The reaction O-AlMeCl* + O → O-AlCl(CH2)* + OH (hydrogen abstraction by a radical; following O-H* + AlMe2Cl → O-AlMeCl* + CH4; the grafted Al is bonded to one O and two OH of the surface) on hydroxylated α-Al2O3(0001) (15.3 bridging OH nm⁻²) (slab area 1.37 nm² per cell) was studied in r2SCAN+rVV10, where its TS bond length of the new O-H bond equals 1.77 Å, its saddle-point distance R(C···H) of the bond broken in the reaction equals 1.12 Å and its lower bound on the imaginary frequency of the transition state equals 237 cm⁻¹.